Calculated properties

1. beta-Sn-type InSb, +0.5% biaxial strain in the (001) plane: DFT-r2SCAN average DOS within approximately ±0.2 eV of the Fermi level 0.389 states/eV per atom, average Fermi velocity 12.56 10⁵ m/s, E_strained − E_unstrained 0.473 meV per atom, avg. in-plane stress (+ = tension) 0.489 GPa
2. Ir1 O2 (space group P42/mnm, No. 136): DFT-r2SCAN average DOS within approximately ±0.2 eV of the Fermi level 0.486 states/eV per atom
3. NbAl (space group R-3m): LAK average DOS within approximately ±0.2 eV of the Fermi level 0.623 states/eV per atom, average Fermi velocity 4.994 10⁵ m/s
4. Ag4PdNiSn2 (space group Pm): LAK average DOS within approximately ±0.2 eV of the Fermi level 0.436 states/eV per atom
5. Cr1 Mo1 N2 (space group P-3m1, No. 164), -1.5% biaxial strain in the (0001) plane: r2SCAN+SOC (remark: doubtful) average DOS within approximately ±0.2 eV of the Fermi level 0.625 states/eV per atom, average Fermi velocity 4.761 10⁵ m/s
6. Si1 Sn1 (space group Amm2, No. 38): DFT (LDA) (remark: doubtful) average DOS within approximately ±0.2 eV of the Fermi level 0.110 states/eV per atom
7. W3Mo3B2P2 (space group Amm2), +1% biaxial strain in the (001) plane: SCAN average DOS within approximately ±0.2 eV of the Fermi level 0.512 states/eV per atom
8. Mn1 N2 Na4 S1 (space group P4/mmm, No. 123), at 6 GPa: DFT (LDA) average DOS within approximately ±0.2 eV of the Fermi level 0.211 states/eV per atom
9. Ni4GeSi3 (space group Pm): DFT (LDA) average DOS within approximately ±0.2 eV of the Fermi level 0.298 states/eV per atom
10. Hf2TiCrN4 (space group P2/m), +3% biaxial strain in the (100) plane: DFT-PBE average DOS within approximately ±0.2 eV of the Fermi level 0.487 states/eV per atom, spin polarisation in the vicinity of the Fermi level 1.72 %, largest local magnetic moment (spin contribution) 1.817 μB, E_strained − E_unstrained 27.68 meV per atom, avg. in-plane stress (+ = tension) 13.72 GPa
11. As1 Nb2 P1 (space group Imm2, No. 44), -2.25% biaxial strain in the (001) plane, other dimensions held: LAK average DOS within approximately ±0.2 eV of the Fermi level 0.142 states/eV per atom
12. Al6 Co2 Ir1 (space group P4/mmm, No. 123), at 4 GPa: DFT-r2SCAN average DOS within approximately ±0.2 eV of the Fermi level 0.389 states/eV per atom
13. PtSi (space group Fm-3m): DFT-PBE average DOS within approximately ±0.2 eV of the Fermi level 0.435 states/eV per atom, G_Hill 26.23 GPa, Young's modulus (Voigt–Reuss–Hill average) 74.69 GPa, relative energy E_rel (reference: Pnma structure) 343.0 meV per atom
14. Re1 Ta1 (space group Cmmm, No. 65), -0.5% uniaxial strain along [010]: DFT-PBE average DOS within approximately ±0.2 eV of the Fermi level 0.501 states/eV per atom, average Fermi velocity 7.175 10⁵ m/s, E_strained − E_unstrained 0.376 meV per atom, uniaxial stress (tension positive) -1.643 GPa
15. PdSTe (space group P3m1), on the lattice of HfSTe: LDA (VWN) average DOS within approximately ±0.2 eV of the Fermi level 0.370 states/eV per atom, average Fermi velocity 2.843 10⁵ m/s
16. Ba1 Fe4 P4 Zr1 (space group C2/m, No. 12), -0.8% biaxial strain in the (100) plane: DFT-PBE average DOS within approximately ±0.2 eV of the Fermi level 0.653 states/eV per atom, E_strained − E_unstrained 0.873 meV per atom, avg. in-plane stress (+ = tension) -1.049 GPa